First-principles data

NbSn<sub>2</sub>Se<sub>6</sub> (space group No. 12) / DFT (PBE) / calculated E<sub>gap</sub> 0.00 eV
MnCdV<sub>2</sub>O<sub>7</sub> (space group No. 5) / DFT (PBEsol) (remark: not the ground state) / magnetic moment per atom 0.45 μ_B/atom